First-principles data

According to HSE06+D3, Y2H2Se3S [Pm] has a calculated band gap of 2.70 eV.